Simulation summary

[r2SCAN meta-GGA] PdSi (Pnma, #62), isostructural with MnP, axes chosen so that b < a < c, pulled parallel to [100], only the axial stress nonzero: transverse strain along [010] at 1% tensile strain = -0.6 %, transverse strain along [010] at 2.5% tensile strain = -1.8 %, transverse strain along [010] at 5% tensile strain = -4.1 %, transverse strain along [010] at 7.5% tensile strain = -5.8 %, transverse strain along [010] at 10% tensile strain = -8.0 %, transverse strain along [010] at 12.5% tensile strain = -9.8 %
[r2SCAN meta-GGA] Cu (Fm-3m, #225), ordered S-for-Cu substitution (1 per 16 Cu sites), neutral Cu15S cell of space group Im-3m, uniaxial tension along [110], other stress components relaxed: transverse strain perpendicular to the loading direction and to [001] at 1% tensile strain = 0.2 %, transverse strain perpendicular to the loading direction and to [001] at 2.5% tensile strain = 0.4 %, transverse strain perpendicular to the loading direction and to [001] at 5% tensile strain = 0.9 %, transverse strain perpendicular to the loading direction and to [001] at 6.2% tensile strain = 1.2 %, transverse strain perpendicular to the loading direction and to [001] at 7.5% tensile strain = 1.6 %, transverse strain perpendicular to the loading direction and to [001] at 8.8% tensile strain = 2.0 %
[r2SCAN meta-GGA] Sn (I41/amd, #141), β-Sn structure, uniaxial tension along [001], other stress components relaxed (remark: past the first instability in r2SCAN): transverse strain perpendicular to the loading direction and to [100] at 5% tensile strain = -1.2 %, transverse strain perpendicular to the loading direction and to [100] at 7.5% tensile strain = -1.9 %, transverse strain perpendicular to the loading direction and to [100] at 10% tensile strain = -2.4 %, transverse strain perpendicular to the loading direction and to [100] at 12.5% tensile strain = -2.9 %, transverse strain perpendicular to the loading direction and to [100] at 15% tensile strain = -3.5 %, transverse strain perpendicular to the loading direction and to [100] at 17.5% tensile strain = -4.0 %
[r2SCAN meta-GGA] AlN (F-43m, #216), tensile axis ∥ [100], all other σ_ij = 0: transverse strain perpendicular to the loading direction and to [010] at 15% tensile strain = -3.6 %, transverse strain perpendicular to the loading direction and to [010] at 17.5% tensile strain = -3.9 %, transverse strain perpendicular to the loading direction and to [010] at 20% tensile strain = -4.2 %
[r²SCAN+rVV10] P (Cmce, #64), black-phosphorus type, lattice parameters a < c < b, tensile strain along [010] with other stresses relaxed (remark: past the first instability in r2SCAN+rVV10): transverse strain perpendicular to the loading direction and to [100] at 7.5% tensile strain = 0.7 %, transverse strain perpendicular to the loading direction and to [100] at 10% tensile strain = 1.0 %, transverse strain perpendicular to the loading direction and to [100] at 12.5% tensile strain = 1.2 %, transverse strain perpendicular to the loading direction and to [100] at 15% tensile strain = 1.4 %
[r2SCAN meta-GGA] AlAs (F-43m, #216), pulled along [111] under a steady isostatic pressure of 4 GPa, otherwise free to deform, stress and strain zeroed after pressurization: transverse strain perpendicular to the loading direction and to [1-10] at 15% tensile strain = -2.3 %, transverse strain perpendicular to the loading direction and to [1-10] at 17.5% tensile strain = -2.4 %, transverse strain perpendicular to the loading direction and to [1-10] at 20% tensile strain = -2.5 %, transverse strain perpendicular to the loading direction and to [1-10] at 22.5% tensile strain = -2.5 %
[r2SCAN meta-GGA] ZrSi2 (Cmcm), C49 structure, axes c < a < b, in tension along [010], other stresses relaxed: transverse strain along [100] at 1% tensile strain = -0.3 %, transverse strain along [100] at 2.5% tensile strain = -0.6 %, transverse strain along [100] at 5% tensile strain = -1.2 %, transverse strain along [100] at 7.5% tensile strain = -1.8 %, transverse strain along [100] at 10% tensile strain = -2.3 %, transverse strain along [100] at 12.5% tensile strain = -2.7 %
[r2SCAN meta-GGA] Ga2O3 (R-3c, #167), corundum structure, uniaxial tension along [0001], all other stress components relaxed: transverse strain perpendicular to the loading direction and to [2-1-10] at 1% tensile strain = -0.2 %, transverse strain perpendicular to the loading direction and to [2-1-10] at 2.5% tensile strain = -0.6 %, transverse strain perpendicular to the loading direction and to [2-1-10] at 5% tensile strain = -1.1 %, transverse strain perpendicular to the loading direction and to [2-1-10] at 7.5% tensile strain = -1.5 %, transverse strain perpendicular to the loading direction and to [2-1-10] at 10% tensile strain = -1.9 %